Calculated properties

tetragonal TiZrSr2N4 (space group No. 99)
functional: r²SCAN
remark: doubtful
conduction-band effective mass: 0.35 mₑ

hexagonal AlZrHf (space group No. 194)
functional: MACE-MPA-0 (machine-learned potential)
volume per atom: 20.1 Å^3/atom

Ag2PbVO4 (space group P-6m2)
functional: r²SCAN
near-Fermi-level density of states (DOS, window half-width ≈ 0.2 eV): 0.172 states/eV per atom
spin polarization near the Fermi level: 100 %
highest spin moment of any atom: 1.232 μB

rhombohedral Fe6Si (space group No. 166), spins ferromagnetic
functional: optPBE-vdW
near-Fermi-level density of states (DOS, window half-width ≈ 0.2 eV): 0.911 states/eV per atom
spin polarization near the Fermi level: 11.65 %
highest spin moment of any atom: 2.297 μB

tetragonal Pd12Pt3Fe (space group No. 123)
functional: SOGGA11
total magnetic moment per atom: 0.33 μB per atom

Sc3IrRhPb (space group I4/mmm), I4/mmm order with 80% unlike pairs
functional: PBEsol
near-Fermi-level density of states (DOS, window half-width ≈ 0.4 eV): 0.571 states/eV per atom
total energy with respect to the I4/mmm configuration with 100% unlike-atom pairs: 1.722 meV atom⁻¹

monoclinic Sn2InPd6 (space group No. 12)
functional: PBEsol
average distance from the Pd site to its first coordination shell: 2.833 angstrom

tetragonal ZnIr3V2 (space group No. 123), at 1.5 GPa
functional: PBEsol
near-Fermi-level density of states (DOS, window half-width ≈ 0.2 eV): 0.888 states/eV per atom

monoclinic Al2In3PSb4 (space group No. 5)
functional: sX-LDA
computed E_gap: 0.66 eV

rhombohedral Cr2Se3 (space group No. 148), -1% biaxial strain in the (0001) plane
functional: SevenNet-l3i5 (machine-learned potential)
strain energy E_s: 1.332 meV atom⁻¹
mean biaxial stress (tension positive): -1.044 GPa

orthorhombic AuPtCu7 (space group No. 44), +1.6% biaxial strain in the (100) plane
functional: PET-MAD-S 1.6 (machine-learned potential)
strain energy E_s: 4.706 meV atom⁻¹
mean biaxial stress (tension positive): 3.722 GPa

orthorhombic Pt4ZrHfLi2La2 (space group No. 21)
functional: SevenNet-0 (machine-learned potential)
G_Hill: 11.26 GPa
VRH-averaged elastic modulus E: 32.31 GPa
Poisson's ratio from the Hill-averaged bulk and shear moduli: 0.434
v_L (polycrystal): 3.045 km s⁻¹
transverse acoustic velocity v_T in polycrystalline form: 1.036 km s⁻¹
θ_D from the mean sound velocity: 126.7 K

cubic AgPt4U (space group No. 216)
functional: PBEsol
remark: doubtful: the cells may be in different spin or electronic states, so their differences needn't come from the stated change
near-Fermi-level density of states (DOS, window half-width ≈ 0.2 eV): 1.224 states/eV per atom

trigonal MoCrSi2C4 (space group No. 156), on the lattice of NbMoSi2C4
functional: MS-PBEl
total magnetic moment per atom: 0.21 μB per atom

tetragonal CoLaC2 (space group No. 76)
functional: PET-OMat-S (machine-learned potential)
volume per atom: 13.6 Å^3/atom

SrGaSiH (space group P3m1), -1.2% biaxial strain in the (10-10) plane
functional: SOGGA
remark: doubtful: the differences between the cells may be largely numerical noise or rounding; without LO-TO splitting
maximum zone-center phonon frequency (no LO-TO splitting): 1097 cm-1

orthorhombic Mg2PbSe2Te (space group No. 71)
functional: PBEsol
volume per atom: 25.3 Å^3/atom

CO2 (space group P42/mnm), started as P42/mnm
functional: rVV10
enthalpy of formation: -1.44 eV/atom

tetragonal Zn2CdMgS4 (space group No. 121)
functional: PBEsol
lowest zone-center optical phonon frequency (negative if imaginary): 71.55 cm-1

monoclinic Pb4Ge7C5 (space group No. 6)
functional: PET-OMat-S (machine-learned potential)
volume per atom: 20.3 Å^3/atom

trigonal GaLaN2 (space group No. 152), -2.4% uniaxial strain along [0001]
functional: HSE06
computed E_gap: 3.93 eV

tetragonal SnHgSe (space group No. 129)
functional: r²SCAN
remark: doubtful
n at 589 nm: 4.460
k at 589 nm: 3.326

hexagonal HfSc2O (space group No. 194)
functional: PBEsol
enthalpy of formation: -1.55 eV/atom

rhombohedral In2CdS4 (space group No. 166), on the lattice of CdBi2S4
functional: HSE06+D3
average nearest-neighbor distance: 2.640 angstrom
mean distance between the indium site and the 6 closest atoms: 2.721 angstrom